Computed values

r²SCAN+rVV10 gives orthorhombic antipolar ZrO<sub>2</sub> (space group No. 61, Pbca) containing scandium on 12.5% and tantalum on 12.5% of its cation sites (stress-free, one quasi-random Zr24Sc4Ta4O64 cell) (remark: not checked against measurements) a shortest edge of the pseudocubic cell of 4.999 Å, a middle edge of the pseudocubic cell of 5.057 Å and a longest edge of the pseudocubic cell of 5.227 Å.
LDA gives scandium-doped Hf<sub>0.5</sub>Zr<sub>0.5</sub>O<sub>2</sub>, antipolar orthorhombic phase (Pbca), 6.25% of cation sites doped, 1.56% of oxygen sites vacant as compensation (clamped to the polar phase's (111) plane at -3% biaxial strain, in its own lowest orientation, one quasi-random Hf15Zr15Sc2O63 cell) (remark: not checked against measurements) a shortest edge of the pseudocubic cell of 4.924 Å, a middle edge of the pseudocubic cell of 4.974 Å and a longest edge of the pseudocubic cell of 5.124 Å.
PBEsol gives orthorhombic antipolar ZrO<sub>2</sub> (space group No. 61, Pbca) containing gadolinium on 3.12% and tantalum on 3.12% of its cation sites (stress-free, one quasi-random Zr30GdTaO64 cell) (remark: not checked against measurements) a shortest edge of the pseudocubic cell of 5.028 Å, a middle edge of the pseudocubic cell of 5.078 Å and a longest edge of the pseudocubic cell of 5.252 Å.
LDA predicts that Gd-Ta co-doped m-ZrO<sub>2</sub> (P21/c), 6.25 cat% Gd and 6.25 cat% Ta (stress-free, one quasi-random Zr28Gd2Ta2O64 cell) (remark: not checked against measurements) has a shortest edge of the pseudocubic cell of 5.095 Å, a middle edge of the pseudocubic cell of 5.195 Å and a longest edge of the pseudocubic cell of 5.243 Å.